Formula & System & Functional & Remark & Result \\
\hline
amorphous indium gallium zinc oxide with an atomic ratio of In:Ga:Zn = 1:1:2 & Ga atom (bonded to 4 O at 1.81 to 1.87 Å), defect-free, melt-quenched sample 1 & HSE06 on r2SCAN geometries & such values missed their lab check; a learned potential made the glass & quadrupole interaction constant C_Q of the ⁷¹Ga nucleus -10.8 MHz \\
splitting of Al(CH$_3$)Br* into co-products AlBr* and CH$_3$* on the (111) face of molybdenum & - & harmonic transition-state theory on optB88-vdW//rev-vdW-DF2 & the same calculation in rev-vdW-DF2 missed its lab check on barriers & log10 of the rate constant of the forward reaction in s⁻¹ at 200 °C 9.7; log10 of the rate constant of the forward reaction in s⁻¹ at 300 °C 10.4; log10 of the rate constant of the forward reaction in s⁻¹ at 400 °C 10.8; 300 °C reverse rate constant per site at unit coverages, log10(k/s⁻¹) 9.7 \\